Computed values

- La4Co3NiO10 (P-1): DFT-r2SCAN (remark: doubtful: the cells may be in different spin or electronic states, so their differences needn't come from the stated change) La2Ni2O5–La2Co2O5 mixing energy (C2/c endmembers as reference) 1.777 meV/atom